According to r²SCAN, a Ga atom (bonded to 4 O; to 5 O without the defect; 3.81 Å from the defect) at an O vacancy holding one H (charge -1; as H on metal; the missing O was bonded to 1 In and 2 Ga; nearest metals Ga at 1.6 Å, In at 2.3 Å, Ga at 2.6 Å, Zn at 3.5 Å and Ga at 3.5 Å) in InGaZnO4 in a low-density amorphous state at 5.53 g/cm³ (remark: such values missed their lab check; a learned potential made the glass; metals trap two of the electrons, and in HSE06 such forms are almost never as stable as charge +1; includes a lasting rearrangement of the glass) has a NQCC C_Q for Ga-71 of -16.8 MHz and an asymmetry parameter η of the electric field gradient tensor of 0.05.